V6IrSi in Pm-3 by revTPSS -> volume 13.0 Å³/atom